MgHgZn2Se4 in P-4m2, (001) biaxial strain, ε = -1.5% by GGA-PBEsol => energy difference ΔE with respect to the unstrained lattice 2.054 meV per atom, mean in-plane stress σ_∥ (positive = tensile) -0.896 GPa